Calculated properties

* a-GaZnO (Ga:Zn = 2:1), O atom (bonded to 3 Ga and 1 Zn; to 2 Ga and 1 Zn without the defect; 3.06 Å from the defect) at an O vacancy with one H 3.0 Å away (charge -1; as H on metal; the missing O was bonded to 2 Ga and 2 Zn; the metals nearest to the vacant site are Ga at 1.1 Å, Ga at 1.7 Å, Zn at 2.5 Å, Ga at 3.2 Å and Zn at 3.4 Å): r²SCAN (remark: not checked against measurements; a learned potential made the glass; metals trap two of the electrons; includes a lasting rearrangement of the glass; without the cell's charged background, about 0.2 eV higher per unit of positive charge; with the core hole its sign may differ) initial-state O 1s core-level binding energy shift relative to the O average in the defect-free film -0.39 eV, defect-induced initial-state shift in the O 1s binding energy of the same atom -0.07 eV
* a-InGaO (In:Ga = 2:1), O atom (bonded to 3 In and 1 Ga; 2.99 Å from the defect) at an O vacancy holding one H (charge +1; as H on metal; the missing O was bonded to 2 In and 2 Ga; nearest metals Ga at 2.0 Å, In at 2.0 Å, In at 2.2 Å, Ga at 2.5 Å and Ga at 3.7 Å): r²SCAN (remark: not checked against measurements; a learned potential made the glass; without the cell's charged background, about 0.2 eV higher per unit of positive charge; with the core hole its sign may differ) initial-state O 1s core-level binding energy shift relative to the O average in the defect-free film 0.33 eV, defect-induced initial-state shift in the O 1s binding energy of the same atom 0.20 eV
* a-InGaZnO<sub>4</sub> (cooling rate 3 K/ps), O atom (bonded to 2 In, 1 Ga and 1 Zn; 2.57 Å from the defect) at an O vacancy holding one H (charge -1; as H on metal; the missing O was bonded to 1 In, 1 Ga and 1 Zn; nearest metals Ga at 1.6 Å, In at 1.9 Å, Zn at 1.9 Å, Ga at 3.2 Å and In at 3.5 Å): r²SCAN (remark: not checked against measurements; a learned potential made the glass; metals trap two of the electrons, and in HSE06 such forms are almost never as stable as charge +1; includes a lasting rearrangement of the glass; without the cell's charged background, about 0.2 eV higher per unit of positive charge; with the core hole its sign may differ) initial-state O 1s core-level binding energy shift relative to the O average in the defect-free film -0.40 eV, defect-induced initial-state shift in the O 1s binding energy of the same atom 0.12 eV
* amorphous In-Ga oxide (In:Ga = 1:5), O atom (bonded to 1 In and 2 Ga; 3.38 Å from the defect) at an O vacancy holding two H (charge +2; as one H on metal and a hydroxyl; the missing O was bonded to 1 In and 2 Ga; nearest metals Ga at 1.8 Å, Ga at 1.9 Å, In at 2.3 Å, Ga at 3.1 Å and Ga at 3.3 Å): r²SCAN (remark: not checked against measurements; a learned potential made the glass; without the cell's charged background, about 0.2 eV higher per unit of positive charge; with the core hole its sign may differ) initial-state O 1s core-level binding energy shift relative to the O average in the defect-free film 0.29 eV, defect-induced initial-state shift in the O 1s binding energy of the same atom 0.09 eV
* amorphous Ga-Zn oxide (Ga:Zn = 1:1), O atom (bonded to 1 Ga and 2 Zn; 3.68 Å from the defect) at interstitial H (charge +1; as a hydroxyl; nearest metals Zn at 2.4 Å, Ga at 2.4 Å, Zn at 2.4 Å, Ga at 2.6 Å and Zn at 3.0 Å): r²SCAN (remark: not checked against measurements; a learned potential made the glass; without the cell's charged background, about 0.2 eV higher per unit of positive charge; with the core hole its sign may differ) initial-state O 1s core-level binding energy shift relative to the O average in the defect-free film 0.17 eV, defect-induced initial-state shift in the O 1s binding energy of the same atom 0.19 eV
* amorphous In-Ga-Zn oxide (In:Ga:Zn = 1:3:6), O atom (bonded to 1 In and 3 Zn; 3.18 Å from the defect) at interstitial H (charge -1; as a hydroxyl; nearest metals Zn at 2.3 Å, Zn at 2.3 Å, Zn at 2.6 Å, Zn at 2.7 Å and In at 2.8 Å): r²SCAN (remark: not checked against measurements; a learned potential made the glass; metals trap two of the electrons, and in HSE06 such forms are almost never as stable as charge +1; without the cell's charged background, about 0.2 eV higher per unit of positive charge; with the core hole its sign may differ) initial-state O 1s core-level binding energy shift relative to the O average in the defect-free film -0.22 eV, defect-induced initial-state shift in the O 1s binding energy of the same atom -0.33 eV
* a-InZnO (In:Zn = 1:1), O atom (bonded to 1 In and 2 Zn; to 2 In and 2 Zn without the defect; 3.13 Å from the defect) at an O vacancy holding one H (charge -1; as H on metal; the missing O was bonded to 1 In and 2 Zn; nearest metals Zn at 1.8 Å, In at 2.4 Å, Zn at 2.4 Å, In at 3.4 Å and Zn at 3.7 Å): r²SCAN (remark: not checked against measurements; a learned potential made the glass; it may ionize in a larger cell; metals trap two of the electrons, and in HSE06 such forms are almost never as stable as charge +1; without the cell's charged background, about 0.2 eV higher per unit of positive charge; with the core hole its sign may differ) initial-state O 1s core-level binding energy shift relative to the O average in the defect-free film 0.01 eV, defect-induced initial-state shift in the O 1s binding energy of the same atom -0.05 eV
* In-Ga-Zn oxide (amorphous, 1:4:1 metal atomic ratio), O atom (bonded to 2 Ga and 1 Zn; 2.83 Å from the defect) at an O vacancy (charge 0; the missing O was bonded to 3 Ga; nearest metals Ga at 1.2 Å, Ga at 1.7 Å, Ga at 3.0 Å, Zn at 3.1 Å and Ga at 3.5 Å): r²SCAN (remark: not checked against measurements; a learned potential made the glass; with the core hole its sign may differ) initial-state O 1s core-level binding energy shift relative to the O average in the defect-free film -0.12 eV, defect-induced initial-state shift in the O 1s binding energy of the same atom -0.06 eV
* a-InZnO (In:Zn = 1:2), O atom (bonded to 4 In; 3.46 Å from the defect) at an O vacancy (charge +2; the missing O was bonded to 1 In and 3 Zn; nearest metals Zn at 1.6 Å, Zn at 2.2 Å, Zn at 2.2 Å, In at 3.2 Å and In at 3.3 Å): r²SCAN (remark: not checked against measurements; a learned potential made the glass; includes a lasting rearrangement of the glass; without the cell's charged background, about 0.2 eV higher per unit of positive charge; with the core hole its sign may differ) initial-state O 1s core-level binding energy shift relative to the O average in the defect-free film -0.06 eV, defect-induced initial-state shift in the O 1s binding energy of the same atom -0.27 eV
* a-InZnO (In:Zn = 1:3), O atom (bonded to 4 Zn; 3.06 Å from the defect) at interstitial H (charge -1; as H on metal; nearest metals Zn at 1.6 Å, In at 1.9 Å, Zn at 2.4 Å, Zn at 3.1 Å and Zn at 3.4 Å): r²SCAN (remark: not checked against measurements; a learned potential made the glass; usually not the lowest form at this charge; without the cell's charged background, about 0.2 eV higher per unit of positive charge; with the core hole its sign may differ) initial-state O 1s core-level binding energy shift relative to the O average in the defect-free film 0.05 eV, defect-induced initial-state shift in the O 1s binding energy of the same atom 0.09 eV
* amorphous In-Ga-Zn oxide (In:Ga:Zn = 2:1:1), O atom (bonded to 1 In and 2 Ga; 3.87 Å from the defect) at an O vacancy with one H 2.3 Å away (charge -1; as H on metal; the missing O was bonded to 1 In, 1 Ga and 1 Zn; the metals nearest to the vacant site are Ga at 1.6 Å, In at 1.8 Å, Zn at 2.6 Å, Zn at 2.9 Å and Ga at 3.4 Å): r²SCAN (remark: not checked against measurements; a learned potential made the glass; metals trap two of the electrons, and in HSE06 such forms are almost never as stable as charge +1; without the cell's charged background, about 0.2 eV higher per unit of positive charge; with the core hole its sign may differ) initial-state O 1s core-level binding energy shift relative to the O average in the defect-free film 0.10 eV, defect-induced initial-state shift in the O 1s binding energy of the same atom 0.03 eV
* In-Ga-Zn oxide (amorphous, 3:2:1 metal atomic ratio), O atom (bonded to 2 In and 1 Ga; 3.57 Å from the defect) at an O vacancy (charge +2; the missing O was bonded to 2 In and 1 Ga; nearest metals Ga at 2.1 Å, In at 2.4 Å, In at 2.4 Å, In at 3.5 Å and Ga at 3.7 Å): r²SCAN (remark: not checked against measurements; a learned potential made the glass; without the cell's charged background, about 0.2 eV higher per unit of positive charge; with the core hole its sign may differ) initial-state O 1s core-level binding energy shift relative to the O average in the defect-free film -0.55 eV, defect-induced initial-state shift in the O 1s binding energy of the same atom 0.37 eV
* In-Ga-Zn oxide (amorphous, 1:2:1 metal atomic ratio), O atom (bonded to 3 In and 1 Zn; 2.81 Å from the defect) at an O vacancy holding two H (charge 0; as two H on metals; the missing O was bonded to 2 Ga and 1 Zn; nearest metals Zn at 1.7 Å, Ga at 1.9 Å, Ga at 2.1 Å, Ga at 3.1 Å and Zn at 3.3 Å): r²SCAN (remark: not checked against measurements; a learned potential made the glass; with the core hole its sign may differ) initial-state O 1s core-level binding energy shift relative to the O average in the defect-free film 0.08 eV, defect-induced initial-state shift in the O 1s binding energy of the same atom -0.20 eV
* a-InZnO (In:Zn = 2:1), O atom (of a hydroxyl; neighbours In at 2.27 Å (which has 6 O), In at 2.31 Å (4 O), In at 2.32 Å (6 O); H at 0.983 Å; 0.98 Å from the defect) at interstitial H (charge -1; as a hydroxyl; nearest metals Zn at 2.4 Å, In at 2.6 Å, In at 2.7 Å, Zn at 2.8 Å and In at 2.9 Å): r²SCAN (remark: not checked against measurements; a learned potential made the glass; it may ionize in a larger cell; metals trap two of the electrons, and in HSE06 such forms are almost never as stable as charge +1; includes a lasting rearrangement of the glass; without the cell's charged background, about 0.2 eV higher per unit of positive charge; with the core hole its sign may differ) initial-state O 1s core-level binding energy shift relative to the O average in the defect-free film 0.63 eV, defect-induced initial-state shift in the O 1s binding energy of the same atom 1.46 eV
* amorphous Ga2O3, O atom (bonded to 3 Ga; 3.17 Å from the defect) at an O vacancy holding one H (charge -1; as H on metal; the missing O was bonded to 3 Ga; nearest metals Ga at 1.6 Å, Ga at 1.9 Å, Ga at 2.1 Å, Ga at 3.2 Å and Ga at 3.4 Å): r²SCAN (remark: not checked against measurements; a learned potential made the glass; metals trap two of the electrons; without the cell's charged background, about 0.2 eV higher per unit of positive charge; with the core hole its sign may differ) initial-state O 1s core-level binding energy shift relative to the O average in the defect-free film -0.70 eV, defect-induced initial-state shift in the O 1s binding energy of the same atom -0.32 eV
* a-InGaO (In:Ga = 1:2), O atom (bonded to 3 Ga; 2.59 Å from the defect) at interstitial H (charge -1; as a hydroxyl; nearest metals Ga at 2.4 Å, Ga at 2.5 Å, Ga at 2.6 Å, Ga at 2.6 Å and In at 2.8 Å): r²SCAN (remark: not checked against measurements; a learned potential made the glass; metals trap two of the electrons, and in HSE06 such forms are almost never as stable as charge +1; includes a lasting rearrangement of the glass; without the cell's charged background, about 0.2 eV higher per unit of positive charge; with the core hole its sign may differ) initial-state O 1s core-level binding energy shift relative to the O average in the defect-free film 0.07 eV, defect-induced initial-state shift in the O 1s binding energy of the same atom 0.03 eV
* amorphous In-Ga-Zn oxide (In:Ga:Zn = 4:1:1), O atom (bonded to 1 In and 2 Ga; 2.76 Å from the defect) at an O vacancy holding one H (charge +1; as H on metal; the missing O was bonded to 2 In and 1 Ga; nearest metals Ga at 1.7 Å, In at 2.4 Å, In at 2.6 Å, In at 3.3 Å and In at 3.6 Å): r²SCAN (remark: not checked against measurements; a learned potential made the glass; without the cell's charged background, about 0.2 eV higher per unit of positive charge; with the core hole its sign may differ) initial-state O 1s core-level binding energy shift relative to the O average in the defect-free film 0.20 eV, defect-induced initial-state shift in the O 1s binding energy of the same atom 0.13 eV
* amorphous In-Ga-Zn oxide (In:Ga:Zn = 2:1:3), O atom (bonded to 2 In and 2 Zn; 2.90 Å from the defect) at two interstitial H from a split H2 (charge 0; as one H on metal and a hydroxyl; the metals nearest to either H are Zn at 1.7 Å, Zn at 1.8 Å, Zn at 2.2 Å, In at 2.6 Å and In at 2.8 Å): r²SCAN (remark: not checked against measurements; a learned potential made the glass; with the core hole its sign may differ) initial-state O 1s core-level binding energy shift relative to the O average in the defect-free film -0.33 eV, defect-induced initial-state shift in the O 1s binding energy of the same atom -0.03 eV
* a-InZnO (In:Zn = 5:1), O atom (bonded to 4 In; 3.23 Å from the defect) at interstitial H (charge +1; as a hydroxyl; nearest metals In at 2.6 Å, In at 2.8 Å, In at 2.9 Å, In at 2.9 Å and In at 3.1 Å): r²SCAN (remark: not checked against measurements; a learned potential made the glass; without the cell's charged background, about 0.2 eV higher per unit of positive charge; with the core hole its sign may differ) initial-state O 1s core-level binding energy shift relative to the O average in the defect-free film 0.22 eV, defect-induced initial-state shift in the O 1s binding energy of the same atom 0.34 eV
* amorphous In-Ga-Zn oxide (In:Ga:Zn = 1:1:2), O atom (bonded to 2 In, 1 Ga and 1 Zn; 3.91 Å from the defect) at an O vacancy with one H 2.4 Å away (charge -1; as H on metal; the missing O was bonded to 1 In, 1 Ga and 2 Zn; the metals nearest to the vacant site are Zn at 1.5 Å, Zn at 1.6 Å, In at 2.0 Å, Ga at 3.0 Å and Ga at 3.6 Å): r²SCAN (remark: not checked against measurements; a learned potential made the glass; it may ionize in a larger cell; metals trap two of the electrons, and in HSE06 such forms are almost never as stable as charge +1; includes a lasting rearrangement of the glass; without the cell's charged background, about 0.2 eV higher per unit of positive charge; with the core hole its sign may differ) initial-state O 1s core-level binding energy shift relative to the O average in the defect-free film 0.19 eV, defect-induced initial-state shift in the O 1s binding energy of the same atom -0.01 eV
* a-GaZnO (Ga:Zn = 5:1), O atom (neighbours Ga at 1.84 Å (which has 4 O), Ga at 1.87 Å (4 O), Ga at 1.97 Å (5 O); 3.14 Å from the defect) at an O vacancy (charge +2; the missing O was bonded to 3 Ga; nearest metals Ga at 1.5 Å, Ga at 2.0 Å, Ga at 2.8 Å, Ga at 3.0 Å and Ga at 3.4 Å): r²SCAN (remark: not checked against measurements; a learned potential made the glass; without the cell's charged background, about 0.2 eV higher per unit of positive charge; with the core hole its sign may differ) initial-state O 1s core-level binding energy shift relative to the O average in the defect-free film -0.15 eV, defect-induced initial-state shift in the O 1s binding energy of the same atom -1.11 eV
* amorphous In-Ga-Zn oxide (In:Ga:Zn = 3:1:1), O atom (bonded to 2 In, 1 Ga and 1 Zn; 2.32 Å from the defect) at interstitial H (charge +1; as a hydroxyl; nearest metals In at 2.6 Å, In at 2.6 Å, In at 2.6 Å, Ga at 2.7 Å and In at 2.8 Å): r²SCAN (remark: not checked against measurements; a learned potential made the glass; includes a lasting rearrangement of the glass; without the cell's charged background, about 0.2 eV higher per unit of positive charge; with the core hole its sign may differ) initial-state O 1s core-level binding energy shift relative to the O average in the defect-free film -0.16 eV, defect-induced initial-state shift in the O 1s binding energy of the same atom -0.10 eV
* amorphous Ga-Zn oxide (Ga:Zn = 1:5), O atom (bonded to 4 Zn; 2.99 Å from the defect) at an O vacancy holding two H (charge +2; as one H on metal and a hydroxyl; the missing O was bonded to 4 Zn; nearest metals Zn at 1.9 Å, Zn at 2.0 Å, Zn at 2.4 Å, Zn at 2.7 Å and Zn at 3.5 Å): r²SCAN (remark: not checked against measurements; a learned potential made the glass; without the cell's charged background, about 0.2 eV higher per unit of positive charge; with the core hole its sign may differ) initial-state O 1s core-level binding energy shift relative to the O average in the defect-free film 0.47 eV, defect-induced initial-state shift in the O 1s binding energy of the same atom 0.09 eV
* amorphous In-Ga oxide (In:Ga = 3:1), O atom (bonded to 3 In; 2.83 Å from the defect) at interstitial H (charge -1; as a hydroxyl; nearest metals Ga at 2.3 Å, In at 2.7 Å, In at 2.8 Å, In at 2.9 Å and In at 3.1 Å): r²SCAN (remark: not checked against measurements; a learned potential made the glass; metals trap two of the electrons, and in HSE06 such forms are almost never as stable as charge +1; includes a lasting rearrangement of the glass; without the cell's charged background, about 0.2 eV higher per unit of positive charge; with the core hole its sign may differ) initial-state O 1s core-level binding energy shift relative to the O average in the defect-free film -0.35 eV, defect-induced initial-state shift in the O 1s binding energy of the same atom -0.11 eV